Calculated properties

HfSnS3Te in P3m1, using the SnPtS3Te cell parameters / hybrid DFT (HSE06) / density of states within about 0.2 eV of the Fermi level: 0.163 states/eV per atom